{"formula": "protactinium uranium carbide (PaUC2)", "sg": "R-3m", "xc": "DFT-r2SCAN", "B0 [GPa]": 150}